- (010)-oriented Ga3InAs4 surface [Cm], 10.2 Å thin film: DFT (PBE) (remark: doubtful: it includes the strain energy of another functional's geometry) specific surface energy 0.42 J/m2
- (010)-oriented GeSi4C surface [Cm], 5.4 Å thin film: PET-MAD-S 1.6 (machine-learned potential) specific surface energy 1.36 J/m2
- (110)-oriented SrBaO2 surface [P4/mmm], 8.2 Å thin film: rigid-ion Morse (force field) specific surface energy 0.54 J/m2
- (100)-oriented Ti2LaKO6 surface [I-42m], 10.9 Å thin film: r²SCAN+rVV10 specific surface energy 1.27 J/m2